Calculated properties

compound	symmetry	case	method	result
ScGeTe	P4/nmm	-	DFT-PBEsol	elastic constant C$_{33}$ 114.0 GPa; elastic constant C$_{44}$ 38.46 GPa; Hill-averaged Poisson ratio 0.241; aggregate compressional wave velocity V$_P$ 4.611 km/s; aggregate shear-wave velocity V$_S$ 2.692 km/s; θ$_D$ from elastic constants 320.9 K
BaAgBi	P-6m2	neutral Bi vacancy, 24-atom cell	rev-vdW-DF2	average DOS within approximately ±0.4 eV of the Fermi level 0.353 states/eV per atom